crystal; case; functional; remark; log₁₀ of the first-order rate constant for reaction from the adsorbed state, in s⁻¹, at 800 °C; log₁₀ of the first-order rate constant for reaction from the adsorbed state, in s⁻¹, at 1000 °C
chlorine-passivated (2×1) reconstruction of the silicon (001) surface, outside the reaction site; reaction SiH2Cl2(g) → SiH2Cl* + Cl* (dissociative adsorption) at the two atoms of one dimer (bare Si and bare Si), 2.36 nm² surface cell; transition-state theory on r²SCAN+rVV10; this method missed its lab check on barriers; 11.7; 11.8